Calculated properties

monolayer SnS2 on a polar monolayer of CuGaP2Se6, √3×√3 on 1×1 cells, rotated by 30°, the polar layer strained to fit, as the polar layer's dipole switches from away from SnS2 to toward it by optB86b-vdW (remark: not checked against measurements) -> change in the vacuum-to-vacuum electrostatic potential difference, Δ(φ$_{above}$ − φ$_{below}$) 0.528 V, VBO change (SnS$_{2}$ edge minus polar-layer edge) -0.224 eV, change in conduction band alignment (CBM of SnS$_{2}$ referenced to the polar layer's CBM) -0.205 eV, shift in mean atomic-site electrostatic potential of SnS$_{2}$ with respect to that of the polar layer 0.228 V